DFT results

Cr₅Se₈ (No. 12); r2SCAN; worst-axis ρ_0λ 60.2 ×10⁻¹⁶ Ω m²; current spin polarization 88 %